{"compound": "tetragonal ScZn2In", "space_group": "P4/mmm, No. 123", "method": "r2SCAN", "number of 3d electrons per scandium atom in filled states": 2.2, "EF-referenced center of mass of the occupied Sc 3d partial DOS [eV]": -1.44, "number of 3d electrons per zinc atom in filled states": 10, "EF-referenced center of mass of the occupied Zn 3d partial DOS [eV]": -7.26, "number of 5s electrons per indium atom in filled states": 1.4, "EF-referenced center of mass of the occupied In 5s partial DOS [eV]": -5.76}
{"compound": "PbCeI6", "space_group": "C2/c", "method": "r2SCAN+rVV10", "formation enthalpy [eV atom⁻¹]": -1.07}
{"compound": "orthorhombic V12WSi3", "space_group": "Pmmm, No. 47", "method": "r2SCAN", "formation enthalpy [eV atom⁻¹]": -0.38}
{"compound": "orthorhombic Pt2ZnAl3", "space_group": "Pmc2_1, No. 26", "method": "r2SCAN", "G-modulus [GPa]": 61.1, "tensile modulus [GPa]": 160, "Poisson's ratio σ": 0.31, "ρ [g/cm³]": 9.92, "bulk modulus [GPa]": 127, "AU": 1.8}
{"compound": "rhombohedral Y2SeS", "space_group": "R-3m, No. 166", "method": "r2SCAN", "plasma frequency [eV]": 3.96, "root-mean-square Fermi velocity [×10⁵ m/s]": 6.50, "product of resistivity and mean free path [×10⁻¹⁶ Ω m²]": 21.9, "minimum plasma frequency [eV]": 2.70, "largest intraband plasma frequency [eV]": 4.46, "product of resistivity and electron mean free path along the most favourable axis [×10⁻¹⁶ Ω m²]": 17.8}
{"compound": "monoclinic Na2BiMoF8", "space_group": "P2/m, No. 10", "method": "r2SCAN+U", "number of 2p electrons per fluorine atom in filled states": 5.7, "band center ε_2p − E_VBM of occupied F states [eV]": -4.26}
{"compound": "cubic Ca12PdZn6", "space_group": "Im-3, No. 204", "method": "r2SCAN", "mean atomic volume [A^3/atom]": 29.5}
{"compound": "tetragonal Sc8GaS4", "space_group": "I4/m, No. 87", "method": "r2SCAN", "formation enthalpy [eV atom⁻¹]": -1.33}
{"compound": "tetragonal MgTi2Rh5B2", "space_group": "P4/mbm, No. 127", "method": "r2SCAN", "mean Bader atomic volume of magnesium [Å^3]": 4.8, "mean Bader atomic volume of titanium [Å^3]": 9.9, "mean Bader atomic volume of rhodium [Å^3]": 17.8, "mean Bader atomic volume of boron [Å^3]": 6.9}
{"compound": "tetragonal CoNiZnAl", "space_group": "P4mm, No. 99", "method": "r2SCAN", "remark": "metallic, and in good metals electrons carry most of the heat", "B/G ratio": 1.79, "vl [km s⁻¹]": 6.07, "S-wave velocity VS [km s⁻¹]": 3.44, "average sound velocity [km s⁻¹]": 3.82, "ΘD [K]": 502, "minimum lattice thermal conductivity [W/(m K)]": 1.4}
{"compound": "triclinic C12H10BiI3N2", "space_group": "P-1, No. 2", "method": "r2SCAN+rVV10", "average net Bader charge per N atom [e]": -1.36, "average net Bader charge per H atom [e]": 0.08, "average net Bader charge per C atom [e]": 0.16, "average net Bader charge per Bi atom [e]": 1.38, "average net Bader charge per I atom [e]": -0.49}
{"compound": "La4NiCu3", "space_group": "Pmm2", "method": "r2SCAN", "number of 3d electrons per copper atom in filled states": 9.7, "EF-referenced center of mass of the occupied Cu 3d partial DOS [eV]": -3.25}
{"compound": "orthorhombic W3Mo", "space_group": "Immm, No. 71", "method": "r2SCAN", "real part of the relative permittivity at 633 nm": 5.9, "imaginary part of the relative permittivity at 633 nm": 27}
{"compound": "hexagonal YScAl6", "space_group": "P-6m2, No. 187", "method": "r2SCAN", "plasma frequency [eV]": 4.58, "root-mean-square Fermi velocity [×10⁵ m/s]": 6.28, "product of resistivity and mean free path [×10⁻¹⁶ Ω m²]": 15.7, "minimum plasma frequency [eV]": 4.12, "largest intraband plasma frequency [eV]": 5.38, "product of resistivity and electron mean free path along the most favourable axis [×10⁻¹⁶ Ω m²]": 11.8}
{"compound": "monoclinic Na3SmSc2Te6", "space_group": "C2/m, No. 12", "method": "r2SCAN+rVV10 shifted to the HSE06 gap", "index of refraction at 589 nm for light polarized perpendicular to the ab-plane": 2.85, "refractive index along the b axis at 589 nm": 3.43, "na(589 nm)": 3.44}
{"compound": "Ca4ZrN4", "space_group": "P-1", "method": "r2SCAN", "me* at 6° from [1−10] [m_0]": 0.39, "me* at 10° from [111] [m_0]": 0.45, "me* at 8° from [11−1] [m_0]": 0.64}